TaW2Ti (Imm2) / vdW-DF / density of states within about 0.4 eV of the Fermi level: 0.920 states/eV per atom
LaCuAl3 (Fmm2) / DFT-HSE06 / density of states within about 0.4 eV of the Fermi level: 0.241 states/eV per atom
ordered Zr0.5Ti0.5 (P-3m1), (2+2) SL / DFT-r2SCAN / density of states within about 0.4 eV of the Fermi level: 1.147 states/eV per atom / Drude plasma energy (mean over directions): 3.423 eV / Drude plasma energy (in the basal plane): 3.747 eV / Drude plasma energy (along c): 2.659 eV / resistivity times mean free path, ρλ (mean over directions): 16.20 10⁻¹⁶ Ω m² / resistivity times mean free path, ρλ (in the basal plane): 13.78 10⁻¹⁶ Ω m²
Ti4O (Pm-3m) / DFT-PBEsol / density of states within about 0.4 eV of the Fermi level: 0.886 states/eV per atom
Mg3Hf4Zr2N3 (P-1) / OFR2 / density of states within about 0.4 eV of the Fermi level: 0.549 states/eV per atom
TaNb6VSe4 (I4mm) / r2SCAN+D3(BJ) / density of states within about 0.4 eV of the Fermi level: 0.552 states/eV per atom / highest zone-centre vibration of the computed cell: 276.0 cm⁻¹ / energy of mixing from TaNb3Se2 and Nb3VSe2 in the P4mm structure: 8.492 meV/atom
SrCuSb (P6_3/mmc) / optB86b-vdW / density of states within about 0.4 eV of the Fermi level: 0.248 states/eV per atom
Mn4Ru2Al3Ga3 (I4/mmm) / DFT-HSE06 (remark: doubtful: it relaxed to a cell whose proportions differ from the given one's by over 8%) / density of states within about 0.4 eV of the Fermi level: 0.289 states/eV per atom / spin polarisation near the Fermi level: -44.81 % / largest spin moment on one atom: 4.029 μB
YHgGa2Al (F222) / WC / density of states within about 0.4 eV of the Fermi level: 0.368 states/eV per atom
MgZn2Ge3As6 (C2) / DFT-PBEsol / density of states within about 0.4 eV of the Fermi level: 0.130 states/eV per atom / shear modulus (Hill average): 30.70 GPa / Young's modulus (Hill average): 79.34 GPa / Poisson's ratio (Hill average): 0.292 / longitudinal speed of sound in a polycrystal: 4.605 km/s / transverse speed of sound in a polycrystal: 2.496 km/s
CsCl-type LaIn (Pm-3m) / MS1 / density of states within about 0.4 eV of the Fermi level: 0.668 states/eV per atom
Zr3TiZn2N2 (Pm) / DFT-r2SCAN / density of states within about 0.4 eV of the Fermi level: 0.433 states/eV per atom / highest zone-centre vibration of the computed cell: 554.4 cm⁻¹ / energy of mixing from Ti2ZnN and Zr2ZnN in the R-3m structure: 11.72 meV/atom
FeN4 (P-1) / DFT-PBEsol / density of states within about 0.4 eV of the Fermi level: 0.341 states/eV per atom / spin polarisation near the Fermi level: -14.90 % / largest spin moment on one atom: 0.109 μB
Al3N2As (P3m1) / DFT-HSE06 / density of states within about 0.4 eV of the Fermi level: 0.067 states/eV per atom
SrCu5 (F-43m) / PBEsol+D3(BJ) / density of states within about 0.4 eV of the Fermi level: 0.474 states/eV per atom
Fe (iron) (Fm-3m) / TM (remark: doubtful) / density of states within about 0.4 eV of the Fermi level: 1.658 states/eV per atom